Simulation summary

[r2SCAN+rVV10] freestanding ZrO2 membrane with (001) faces and 6 cation layers, derived from the monoclinic P21/c polymorph, 2×1 cell, bare, 1 Ca on Zr sites and 1 O vacancy per 54 Å² cell, dopants in the middle layers (remark: not checked against measurements; the doped film is only metastable): ΔE_sol per Ca, B1 CaO → m-ZrO2 = 1.074 eV per Ca, size of the change in the vacuum-level discontinuity caused by doping = 0.44 eV